First-principles data

HSE06 on r²SCAN geometries gives an O atom (bonded to 1 In, 2 Ga and 1 Zn; 2.45 Å from the defect) at an O vacancy holding one H (charge +1; as H on metal; the missing O was bonded to 3 Ga and 1 Zn; nearest metals Ga at 1.8 Å, Ga at 2.2 Å, Ga at 2.3 Å, Zn at 2.3 Å and Ga at 2.9 Å) in a-InGaZnO (In:Ga:Zn = 1:3:2) (remark: such values missed their lab check; a learned potential made the glass) a quadrupole coupling C_Q of ¹⁷O of 2.26 MHz.
transition-state theory on PBE0-D3(BJ) predicts that the gas-phase reaction WO2(NMe2)2 → WO2H(NMe2) + MeN=CH2 (remark: not checked against measurements) has a log10 of the high-pressure rate constant in s⁻¹ (200 °C) of -11.1, a log10 of the high-pressure rate constant in s⁻¹ (300 °C) of -6.8 and a log10 of the high-pressure rate constant in s⁻¹ (400 °C) of -3.8.
a collision-limit estimate on r²SCAN-D4//PBE0-D3(BJ) gives the gas-phase reaction ReCp(CO)2(PH3) → ReCp(CO)2 + PH3 (remark: not checked against measurements) a log10 of an upper bound on the high-pressure rate constant in s⁻¹ (200 °C) of -8.1, a log10 of an upper bound on the high-pressure rate constant in s⁻¹ (300 °C) of -3.6 and a log10 of an upper bound on the high-pressure rate constant in s⁻¹ (400 °C) of -0.4.
RPBE//rev-vdW-DF2 gives SiI₂N(CH₃)₂* dissociation into N(CH₃)₂* + SiI₂* on the silicon-terminated (210) surface of TiSi (b < c < a setting) (remark: the barrier may be too low, as DFT didn't follow the whole path) an activation barrier from the adsorbed reactant of 1.46 eV.
optB88-vdW//rev-vdW-DF2 predicts that RuF₄/Ru(0001) (remark: the same calculation in rev-vdW-DF2 missed its lab check; some starts fell apart, so it may be short-lived) has an adsorption energy (negative if bound) of -4.19 eV and a formation energy (against Ru(s), HF(g) and H2(g)) of -0.47 eV.
r²SCAN molecular dynamics predicts that one impact of a neutral 5 eV H atom on bare Mo(110) surface (incident along the normal, on a line that passes 0.87 Å from Mo at the top and 0.84 Å from Mo 2.1 Å below the top, slab at 0 K, depths below the host's highest atom, negative above it) (remark: the total energy wasn't well conserved; one trajectory, not a mean; leaves out the loss to the electrons, which may be larger) has a kinetic energy of the slab (at 75.2 fs) of 0.05 eV.
PBEsol at r²SCAN's lattice gives a zirconium-site vacancy neighboring a phosphorus-on-silicon substitution in ZrSiO₄ (zirconium(IV) silicate) (I4₁/amd, No. 141) (charge -3, C2v symmetry, local vibrational mode: the 2nd highest of 2) (remark: its lab check passed, but had no case like this; may lie within the host's longitudinal optical band) a harmonic wavenumber of 1115 cm-1.
PBEsol on r²SCAN geometries gives a germanium interstitial in TiSi₂ (titanium disilicide) (Fddd, No. 70) (remark: not checked against measurements; it pushes an atom of Si off its site) a solution energy (against bulk Ge) of 2.65 eV.